Crystal & Space group & Case & Method & Remark & Specific surface energy [J/m^2] \\
\hline
rhombohedral YSc2Pd4In & No. 166 & (10-10) slab, thickness t = 5.4 Å & MS-PBEl & doubtful: it includes the strain energy of another functional's geometry & 1.3 \\
tetragonal silver zinc phosphate (AgZnPO4) & No. 82 & (1 0 0) slab, thickness t = 10.2 Å & r²SCAN & - & 0.6 \\